DFT-PBEsol gives the (100) surface of TaNbSe8 (P422) (11.8 Å film) a mean density of states in a window of roughly ±0.2 eV centred on E_F of 0.424 states/eV per atom.
PET-OMat-S (machine-learned potential) predicts that HfPdNiAl (P-6m2) has an elastic tensor component C44 of 52.44 GPa, a VRH Poisson's ratio of 0.331, an isotropic aggregate V_P of 4.833 km/s, a transverse sound velocity v_t of the polycrystalline aggregate of 2.431 km/s and an elastic Debye temperature θ_D of 323.4 K.
BLYP predicts that germanium at the silicon position (8-fold site) in Ni4V3Si4 (No. 71) (1 out of 12) (remark: doubtful: it includes the strain energy of another functional's geometry) has an energy of substitution of 0.68 eV.
DFT-r2SCAN predicts that the Sn2PbSe2Te (11-20) surface (No. 156) (thickness t = 6.5 Å) has a surface energy per unit area of 0.36 J/m2.
DFT-PBEsol gives titanium at the tin position in δ-SnAu (6.25% Ti-doped) a mean density of states in a window of roughly ±0.4 eV centred on E_F of 0.447 states/eV per atom, a spin polarization P close to the Fermi level of 10.10 %, a total magnetization of the cell of 0.988 Bohr magnetons and a maximum local spin moment of 0.658 Bohr magnetons.
r2SCAN+D3(BJ) gives neutral antisite zirconium on the tin sublattice (site 1 of 2) in Sn2TiZr2Se10 (No. 156) (45-atom supercell) an average outward displacement of the defect's nearest neighbors of 0.009 Å and a maximum displacement of a host atom from its unrelaxed position of 0.072 Å.
DFT-PBEsol gives the RhLa2MgO6 (010) surface (No. 14) (thickness t = 5.6 Å) a net spin moment of 0.10 Bohr magnetons per atom.
DFT-r2SCAN gives gold at the platinum position in Pt2YCa (No. 225) (1 out of 16) a mean density of states in a window of roughly ±0.4 eV centred on E_F of 0.432 states/eV per atom.
DFT-PBEsol gives BeNaP (No. 129) an elastic tensor component C13 of 25.20 GPa, an elastic tensor component C33 of 74.58 GPa, an elastic tensor component C44 of 36.36 GPa, a VRH Poisson's ratio of 0.210, an isotropic aggregate V_P of 6.809 km/s and a transverse sound velocity v_t of the polycrystalline aggregate of 4.124 km/s.
DFT-PBEsol predicts that germanium at the tin position (3-fold site) in Sn4Zn2Sr3 (No. 12) (1 out of 12) has a cell length a of 11.91 Å, a b of 4.632 Å, a c of 9.000 Å, an average distance from the dopant site to its 3 nearest neighbors of 2.741 Å and a change in average atomic volume of -1.090 %.
PET-OMat-S (machine-learned potential) predicts that NbCo4Ag (F-43m) has a bulk modulus B of 170 GPa.
PBEsol+DMFT gives a neutral vacancy on the magnesium sublattice in MnMgSi (No. 129) (24-atom supercell) a maximum dynamically screened moment of a d shell in the paramagnetic state of 1.824 Bohr magnetons and a largest instantaneous d-shell magnetic moment of 2.537 Bohr magnetons.
DFT-r2SCAN gives a neutral Cs vacancy in Cs2CdNiF6 (Fm-3m) (30-atom cell, from the pure elements) (remark: not the ground state; doubtful: the run may have ended in a false, metastable or unconverged electronic or spin state) a ΔE_f of 5.67 eV.
WC predicts that Nb6Ti2Zr (No. 12) has a mean density of states in a window of roughly ±0.2 eV centred on E_F of 1.660 states/eV per atom.
r2SCAN+SOC predicts that a neutral Si vacancy (site 4 of 6) in Ge3Si6C (Imm2) (50-atom cell) (remark: doubtful: the average over energy may be far from the value at the Fermi level itself, and can even change the other way) has a mean density of states in a window of roughly ±0.4 eV centred on E_F of 0.060 states/eV per atom.
DFT-r2SCAN predicts that SnPd2Ca (No. 33) has a mean density of states in a window of roughly ±0.4 eV centred on E_F of 0.439 states/eV per atom.